| Compound | Space group | System | Theory | Remark | Result |
|---|---|---|---|---|---|
| amorphous Al2O3 with 7.2 OH per nm² | - | inhibitor layer of (dimethylamino)dimethyl(3,3,3-trifluoropropyl)silane (bound by SiMe2(C2H4CF3)(NMe2) + H* → SiC5H10F3* + C2H7N), 1.11 nm² cell | optB88-vdW//r2SCAN+rVV10 | r2SCAN+rVV10 missed its lab check on layers' densities and losses; one patch of a glass that a learned potential made; the slab has a lower form | differential reaction energy per molecule between coverages of 0 and 0.9 nm⁻² -1.33 eV; differential reaction energy per molecule between coverages of 0.9 and 1.8 nm⁻² -1.52 eV; differential reaction energy per molecule between coverages of 1.8 and 2.7 nm⁻² -0.89 eV |
| pseudomorphic Pd/Ag(111) | - | - | r2SCAN+rVV10 | this method missed its lab check on wetting; this method wrongly makes the bulk metal magnetic | wetting energy per atom for monolayer 1 (relative to unstrained bulk metal, negative if wetting is favorable) 0.18 eV; energy cost per atom of growing monolayer 2 from strain-free bulk metal 0.19 eV; energy cost per atom of growing monolayer 3 from strain-free bulk metal 0.02 eV; γ(1 ML/substrate) − γ(bare substrate), with μ_metal = E_bulk 0.40 J m⁻² |
| perovskite-structured KTaO₃ | - | (001) film at -2% biaxial strain, space group P4mm, pseudocubic axes a ≤ b, single domain at 0 K and fixed strain | PBEsol | the same calculation in r2SCAN+rVV10 missed its lab check; the cell is polar, so this may be a frozen ferroelectric's response; the soft mode is very sensitive to the pseudopotentials | mean static relative permittivity 42.1; out-of-plane ε(0) 27.6; static dielectric constant along a 49.4; ε_b(0) 49.4; c-axis static κ 27.6 |
| beta-Ga2O3 | C2/m | Cl on O's site, threefold (two octahedral Ga neighbors) O site, charge +1, no free-carrier scattering, 1e20 defects/cm³, 300 K, relaxation-time approximation | r2SCAN + T-matrix and Boltzmann transport | this method missed its lab check on dopants that give free carriers; the defect's scattering is probably a little low | phonon frequency at 50% cumulative lattice thermal conductivity 2.1 THz; phonon mean free path (MFP) at which cumulative κ reaches 50% of the total 87 nm |